DFT results

Calculations on gallium-site magnesium in monoclinic digallium triselenide (at (0, 0.09, 0), Wyckoff 4a) with DD-RSH-CAM (remark: further charges may be stable) yield a (0/-) CTL above the VBM of 0.52 eV and a (0/-) CTL below the CBM of 2.00 eV.
Calculations on Al on Ge's site in CaGe2O5 (P-1) (site 1a at 0 0 0) with r2SCAN with HSE06 band edges (remark: further charges may be stable) yield a number of unpaired spins in charge state 0 of 1 and a number of unpaired spins in charge state -1 of 0.00.
Calculations on an aluminum–nitrogen defect pair (Al_Ga–N_O) in monoclinic gallia with HSE06 (remark: Al_Ga–N_O(+5) may not be converged; the host may rearrange around Al_Ga–N_O(+5)) yield a binding energy of the complex (isolated defects minus complex) for Fermi level at the host's own trapped hole's level of 0.23 eV.
With r2SCAN with HSE06 band edges, we obtain for interstitial Dy in RbDyO2 (R-3m) (in the growth that favours it most) (remark: further charges may be stable) a charge-state +3 formation energy (EF at the VB maximum) of -2.99 eV, a charge-state +2 formation energy (EF at the VB maximum) of 1.23 eV and a charge-state +1 formation energy (EF at the VB maximum) of 4.50 eV.
With r2SCAN, we obtain for cubic antiperovskite Ca₃PN an E_f of -1.22 eV/atom.
With HSE06, we obtain for a germanium monovacancy in Na₂Ga₂GeO₆ (C2/m) a (+/0) CTL above the VBM of 1.30 eV, a (+/0) CTL below the CBM of 3.85 eV, a (0/3-) CTL above the VBM of 2.58 eV, a (0/3-) CTL below the CBM of 2.57 eV, a (3-/4-) CTL above the VBM of 3.29 eV and a (3-/4-) CTL below the CBM of 1.86 eV.
Calculations on hafnium-site aluminum in Li₂HfF₆ (lithium hexafluorohafnate) (P3̄1m) with HSE06 (remark: further charges may be stable) yield a (0/-) CTL above the VBM of 1.92 eV and a (0/-) CTL below the CBM of 7.98 eV.
With r2SCAN, we obtain for Ga₂Si₂O₇ (P2₁/c) an average volume per atom of 10.9 A^3/atom.
With r2SCAN+rVV10 with HSE06 band edges, we obtain for an interstitial hydrogen atom in V₂O₃(SeO₃)₂ (P2₁/c) (remark: further charges may be stable) a (+/0) CTL above the VBM of 2.40 eV and a (+/0) CTL below the CBM of 0.90 eV.
With r2SCAN+rVV10, we obtain for an ordered GeTe₀.₅Se₀.₅(001) slab (Pm) (outermost layer Ge, subsurface Se) a work function φ of 3.63 eV.
Calculations on a Zn₄V₂O₉(001) slab (P2₁) (outermost layer 2 O (out of 3 O), subsurface O, V, half a plane of V, O, ZnO, O (out of 3 O) and 2 O, from the bulk band edges) with HSE06 yield an IP of 9.90 eV.
With DD-RSH-CAM, we obtain for O vacancy in LuTaO4 (I41/a) a (2+/+) CTL above the VBM of 4.29 eV, a (2+/+) CTL below the CBM of 2.95 eV, a (+/0) CTL above the VBM of 4.92 eV and a (+/0) CTL below the CBM of 2.31 eV.
With r2SCAN, we obtain for a Ba₄PtO₆(011̄2) slab (R3̄c) (outermost layer half a plane of Ba, subsurface O, from the bulk band edges) (remark: The ionisation energy lies outside the usual range, so it may be wrong) an electron affinity (EA) of -1.14 eV.
Calculations on a self-trapped hole polaron in CsHoCdTe₃ (Cmcm) with r2SCAN+rVV10 (remark: no self-trapped carrier was found) yield a polaron binding energy of 0.00 eV.
Calculations on a (111) slab of HfSi (hafnium monosilicide) (Cmcm) (outermost layer Si, subsurface Hf) with r2SCAN yield an outward relaxation of surface Si atoms relative to the slab center of 0.12 Å.
Calculations on the (10-1) surface of BaMn3(P2O7)2 (P21/c) (ending in half a plane of O over Mn, half a plane of O, half a plane of O, P, half a plane of O and O) with r2SCAN+U yield an energy of occupied surface states above the valence band maximum of 0.29 eV, an empty surface state depth below EC of 0.83 eV and a directionally averaged tensile surface stress of 0.2 N/m.